Calculated properties

HSE06 on r²SCAN geometries gives a Ga atom (bonded to 5 O; 3.83 Å from the defect) at an O vacancy (charge +2; the missing O was bonded to 3 In and 1 Ga; nearest metals In at 2.2 Å, Ga at 2.3 Å, In at 2.5 Å, In at 2.6 Å and Ga at 3.8 Å) in amorphous indium gallium oxide with an atomic In:Ga ratio of 1:1 (remark: such values missed their lab check; a learned potential made the glass) a ⁷¹Ga quadrupole coupling constant (C_Q) of 20.1 MHz.

DFT-r2SCAN predicts that an O atom (bonded to 1 In and 3 Zn; 3.98 Å from the defect) at an O vacancy (charge 0; the missing O was bonded to 2 In and 2 Zn; nearest metals In at 1.4 Å, Zn at 2.1 Å, In at 2.7 Å, Zn at 3.2 Å and Zn at 3.3 Å) in amorphous indium zinc oxide with an atomic In:Zn ratio of 1:3 (remark: such values missed their lab check; a learned potential made the glass; includes a lasting rearrangement of the glass; the sign means little, as η is near 1) has a ¹⁷O quadrupole coupling constant (C_Q) of -1.49 MHz and a quadrupole asymmetry parameter η of 0.90.

RPA@PBEsol//r²SCAN+rVV10 predicts that Mo(CO)₆ on Mo(110) with one threefold-hollow O per two surface Mo atoms in a (2×1) arrangement (0.89 intact molecules per nm²) (remark: not checked against measurements; at best metastable, as a reacted form is lower in r2SCAN+rVV10) has an E<sub>ad</sub> (negative values indicate attraction to the surface) of -0.32 eV.

HISS gives an N dangling bond bonded to three Ga, close to the interface of SiO<sub>2</sub> on polar GaN faces (0.9 Å into the GaN from interface 2, the N face, (000-1), of GaN against SiO2, total charge +1, reaction: N-H + H on an anion → bare N + H2) (remark: one path at one site in one model; the reactants have a lower arrangement; not checked against measurements) an energy of the initial configuration referenced to the lone neutral dangling bond, a free H<sub>2</sub> molecule and a hole at the GaN VBM of -5.57 eV.

DFT-r2SCAN gives interstitial F segregated to the NiAl(110)/3C-SiC(111) interface with Si termination of the SiC (interfacial solute density of one atom per 1.16 nm², 10:14 surface cells in coincidence at 10.9°, SiC side strained by 1.4% and -0.6%) (remark: this method missed its lab check; an idealized interface, with no sites tried inside the SiC; includes a transfer of charge that parted faces wouldn't have) a solute-induced change in the work of separation per solute atom in the Rice-Wang model, solute on the SiC side after fracture (negative = embrittling) of -2.89 eV and a solute-induced change in the work of separation per unit area, with the solute left on the SiC fracture surface of -0.40 J m-2.

r²SCAN + T-matrix and Boltzmann transport gives an arsenic atom occupying a nitrogen lattice site in AlN (aluminium nitride) (q = +1, 1 unpaired spin, defect density 1e20 cm⁻³, without phonon-carrier scattering) (remark: this method missed its lab check on dopants that give free carriers; the defect's scattering is probably a little low; leaves out scattering by the defect's spin or reorientation) an average rate of phonon scattering by defects at 2 THz of 6.4 ns⁻¹, an average rate of phonon scattering by defects at 3 THz of 97 ns⁻¹, an average rate of phonon scattering by defects at 4 THz of 490 ns⁻¹, an average rate of phonon scattering by defects at 6 THz of 220 ns⁻¹, an average rate of phonon scattering by defects at 8 THz of 170 ns⁻¹ and an average rate of phonon scattering by defects at 12 THz of 160 ns⁻¹.

RPBE on rescaled r²SCAN geometries gives the Cu-F pair (Cu on Al's site and F off-centre on a vacant Al site) in Al (Fm-3m) (108-site supercell, 3.36 Å apart, on lattice sites 4.88 Å apart, sharing 2 host neighbours, F beside 3 Al) (remark: the same calculation in r2SCAN missed its lab check on indium's pairs in Cu and Ag; takes r2SCAN's k-mesh correction, which is too large for this functional; may include binding to the vacancy beside F; may not be converged with the k-mesh) a binding energy E<sub>b</sub> (positive values indicate an attractive interaction) of 0.044 eV.

r²SCAN+rVV10 gives the ligand transfer O* + SiF4 → O-SiF3* + F*, which hands F to a top Hf atom (originally bonded to 5 O) on pristine amorphous HfO<sub>2</sub> surface (A = 1.19 nm² per surface cell) (remark: one patch of a glass that a learned potential made) a product-state length of the new F-Hf bond of 1.91 angstrom and a product-state length of the new Si-O bond of 1.60 angstrom.